r2SCAN+rVV10 gives GaK4F5 (P1) an enthalpy of formation of -2.71 eV per atom.
r²SCAN predicts that Ti3W15In2 (P4/mmm) has an enthalpy of formation of -0.06 eV per atom.
r2SCANh predicts that TlBO3 (Pnma) has a theoretical direct gap Eg^dir of 1.18 eV, a density of 8.08 g/cm3 and an energy relative to competing phases of 172 meV per atom.
r²SCAN gives Cr2KSbO6 (P6_322) a density of 3.95 g/cm3, an energy relative to competing phases of 20 meV per atom and a cohesive energy of 4.83 eV per atom.
r²SCAN predicts that PdBa8Te5O24 (R3m) has a V/N of 15.2 Å^3/atom.
HSE gives InTlTeSe (Cm) a theoretical energy gap of 1.93 eV.
r²SCAN gives Zn5Cu3Ca4 (Pm) a density of 4.77 g/cm3, an energy relative to competing phases of 11 meV per atom, a cohesive energy of 2.51 eV per atom and a density of states at the Fermi level of 0.51 per eV per atom.
PBEsol+U+V (U and V by linear response) gives Co2SiO4 (Fd-3m) (element: Co) a largest atomic magnetic moment from PBEsol+U+V of 2.62 Bohr magnetons.
r²SCAN predicts that disodium sulfide (P6_3/mmc) has an electronic dielectric permittivity εel (r2SCAN meta-GGA) of 3.69.
r²SCAN gives CuFeO(PO4) (C2/c) a largest local moment of 3.90 Bohr magnetons, a spontaneous magnetization of 0.00 T and an energy gain of the FM state over the most stable alternative spin configuration of -84.3 meV per magnetic atom.
r²SCAN gives PtMnO4 (I4_1md) a theoretical direct gap Eg^dir of 0.30 eV.
r²SCAN gives PbCdSr (C2/m) a net magnetic moment μ of 0.00 Bohr magnetons per atom.
r²SCAN predicts that B2 CuSc (Pm-3m) has a bulk modulus K of 96 GPa.
r²SCAN predicts that VCoP2 (P-3m1) has a density of 5.50 g/cm3, an energy relative to competing phases of 58 meV per atom, a cohesive energy of 4.73 eV per atom and a density of states at the Fermi level of 0.52 per eV per atom.
r²SCAN gives NbLuRa2O6 (R-3m) a density of 8.83 g/cm3, an energy relative to competing phases of 36 meV per atom and a cohesive energy of 6.37 eV per atom.
GGA-PBE gives Re3P (C2/m) a density of 17.16 g/cm3, a cohesive energy of 6.86 eV per atom and a density of states at the Fermi level of 0.58 per eV per atom.